Within r²SCAN+rVV10 shifted to the HSE06 gap, AuK₅O₂Se (P4/mmm, No. 123) is found to have a refractive index at 589 nm (across c) of 1.78 and a refractive index at 589 nm (along c) of 1.92. Within r²SCAN+rVV10 shifted to the HSE06 gap, F₂HfO₆P₂ (P3̄m1, No. 164) is found to have a refractive index at 589 nm (across c) of 1.64 and a refractive index at 589 nm (along c) of 1.58. As₂CoRhTi₂ (Pm, No. 6) was studied in r²SCAN shifted to the HSE06 gap, where its refractive index at 589 nm (along b) equals 5.23, its refractive index at 589 nm (along a) equals 5.27 and its refractive index at 589 nm (perpendicular to the ab plane) equals 5.41. C₁₂H₁₈AgN₅O₃S (Pmn2₁, No. 31) was studied in r²SCAN+rVV10 shifted to the HSE06 gap, where its refractive index at 589 nm (along a) equals 1.77, its refractive index at 589 nm (along b) equals 1.83 and its refractive index at 589 nm (along c) equals 1.68. Within r²SCAN+rVV10 shifted to the HSE06 gap, BaBr₅Cu (C2/c, No. 15) is found to have a refractive index at 589 nm (at 32° from c) of 1.87, a refractive index at 589 nm (at 56° from a) of 1.85 and a refractive index at 589 nm (along b) of 3.57. Within r²SCAN shifted to the HSE06 gap, La2NTeF (I-4m2) is found to have a refractive index at 589 nm (across c) of 2.87 and a refractive index at 589 nm (along c) of 2.70. Br₆I₂K₃U (C2/m, No. 12) was studied in r²SCAN+U shifted to the HSE06 gap, where its refractive index at 589 nm (at 23° from a) equals 0.82, its refractive index at 589 nm (along b) equals 1.51 and its refractive index at 589 nm (at 23° from c) equals 1.53. ClCsI₂Li₂ (Cmcm, No. 63) was studied in r²SCAN+rVV10 shifted to the HSE06 gap, where its refractive index at 589 nm (along a) equals 1.80, its refractive index at 589 nm (along b) equals 1.78 and its refractive index at 589 nm (along c) equals 1.80.